Computed values

Within DFT (r2SCAN), monoclinic Na2PuGeS4 (space group P2/m) is found to have a calculated band gap E_g of 0.5 eV. Within DFT (r2SCAN), orthorhombic LaYGa2 (space group Amm2) is found to have a calculated band gap E_g of 0.0 eV. triclinic C2H4CdN8O2 (space group P-1) was studied in r²SCAN+rVV10, where its calculated band gap E_g equals 3.9 eV. NaLiYb2F8 (space group Cmcm) was studied in hybrid DFT (HSE06), where its calculated band gap E_g equals 6.7 eV.